Formula; Symmetry; System; Functional; Average volume per atom [Å^3/atom]
ZrSe₂; R3̄m; under biaxial strain of +1.5% in the (0001) plane; PET-OMat-S+D3(BJ) (machine-learned potential); 25.6